formula, case, theory, remark, result
α-cristobalite SiO2(101) with 4.9 NH2 per nm², "etch step (*O)3Si(NH2) + H2O(g) → (*O)2Si(NH2)(OH) + *OH (H2O breaking the Si-O back bond), 1.63 nm² cell", HSE06-D3(BJ)//r2SCAN+rVV10, "not checked against measurements; the surface is metastable, as it has a lower form", adsorption energy E_ads before reaction (negative = exothermic) -0.48 eV; reaction energy ΔEr (product relative to isolated reactants) -0.02 eV
H/Ge(100)-(2×1) with H-Ge-Ge-H dimers, "etch step Br2(g) → Br (on a further H) + Br (on the site's own Ge and its neighbour Ge), with the surface's Ge-Ge (the named bond) and Ge-H parted, which frees HBr (the first reaction of Br2 near the Ge-Ge dimer bond of (*Ge)2(*GeH)GeBr), 1.28 nm² cell", RPBE//r2SCAN+rVV10, not checked against measurements, adsorption energy E_ads before reaction (negative = exothermic) -0.03 eV; reaction energy ΔEr (product relative to isolated reactants) -0.62 eV
amorphous Al2O3 with 7.2 OH/nm², "reaction O-H* + ZnEt2 → O-ZnEt* + C2H6 (first ligand exchange), 1.11 nm² cell", RPBE//r2SCAN+rVV10, not checked against measurements; one patch of a glass that a learned potential made, "E_ads before reaction (negative = bound) 0.46 eV; reaction energy from separated reactants to separated products -1.34 eV; reaction energy ΔE, separated reactants → separated products, at the most favorable site found -1.39 eV; energy change from separated reactants to products still adsorbed on the surface -0.94 eV; desorption energy E_des (gaseous product) -0.40 eV"
"Si(110), with one H on each top Si atom", "etch step (*Si)(*SiH)2Si• + SF4(g) → (*Si)(*SiH)2SiF + SF3(g) (the dangling bond taking F from SF4), 1.25 nm² cell", HSE06-D3(BJ)//r2SCAN+rVV10 with a CCSD(T) cluster correction, not checked against measurements, adsorption energy E_ads before reaction (negative = exothermic) -0.13 eV
"GaAs(110) passivated with OH on Ga and H on As, one on each top-layer atom", "reaction O-H* + SiH3(NiPr2) → O-SiH3* + HNiPr2 (first ligand exchange), 1.35 nm² cell", r2SCAN+rVV10, not checked against measurements, E_ads before reaction (negative = bound) -0.67 eV; reaction energy from separated reactants to separated products -0.83 eV; energy change from separated reactants to products still adsorbed on the surface -1.30 eV; desorption energy E_des (gaseous product) 0.47 eV
clean InP(110) slab, "reaction Zn(C2H5)2(g) → ZnC2H5* + C2H5* (dissociative adsorption; ZnC2H5 goes to the P atom and C2H5 to the In atom) at two bonded surface atoms (bare In and bare P), 1.47 nm² cell", r2SCAN+rVV10, not checked against measurements, adsorption energy E_ads of the reactant (negative = exothermic) -1.05 eV; ΔE_rxn (separated reactants → product) -1.48 eV
Si3N4(0001) (β phase) covered by NH2 at 6.0 per nm² and NH at 6.0 per nm², "etch step (*N)2(*NH)Si(NH2) + HBr(g) → (*N)2(*NH)SiBr + NH3(g) (HBr replacing NH2), 1.50 nm² cell", RPBE//r2SCAN+rVV10, not checked against measurements; a proton is already shared or passed in the adsorbed state, E_ads before reaction (negative = bound) -0.73 eV
"H-precovered GaN(0001), reaction site excepted", "reaction Zn(C2H5)2(g) + NH2* → NH(ZnC2H5)* + C2H6(g) (exchange with a surface group; the two bonds swap partners) at a surface Ga atom, H on three top atoms in four, a neighbouring Ga bears H, 1.05 nm² cell", RPBE//r2SCAN+rVV10, not checked against measurements; the surface rearranged as it relaxed, E_ads before reaction (negative = bound) 0.56 eV; reaction energy from separated reactants to separated products -0.36 eV; energy change from separated reactants to products still adsorbed on the surface 0.00 eV; desorption energy E_des (gaseous product) -0.36 eV
clean GaSb(110), "reaction GaCl3(g) → GaCl2* + Cl* (dissociative adsorption; GaCl2 goes to the Sb atom and Cl to the Ga atom) at two bonded surface atoms (bare Ga and bare Sb), 1.58 nm² cell", r2SCAN+rVV10, not checked against measurements, E_ads before reaction (negative = bound) -2.09 eV; ΔE_rxn from the separated reactants to the product -1.69 eV